Calculated properties

Q: What does rev-vdW-DF2 with HSE06 band edges give for substitutional nickel on the aluminum site (Ni_Al) in monoclinic ordered In0.125Al0.875N (#8) (ordered alloy, Wyckoff position 2a, coordinated by 4 N at an average distance of 1.91 Å, chemical potentials referenced to the elemental phases) (remark: not checked against measurements)?
A: The formation energy for EF in the middle of the band gap is 5.18 eV and the lowest-formation-energy charge state at midgap is 0.00 e.